formula; symmetry; theory; quadrupole coupling size (Ca) [MHz]; highest NQR line (Ca) [MHz]; field gradient Vzz (As) [×10²¹ V/m²]; field gradient's asymmetry (As); quadrupole coupling size (As) [MHz]; highest NQR line (As) [MHz]
SrCa2AsCl3; P4/mmm; r2SCAN+rVV10; 5.29; 1.13; -2.71; 0.00; 20.4; 10.2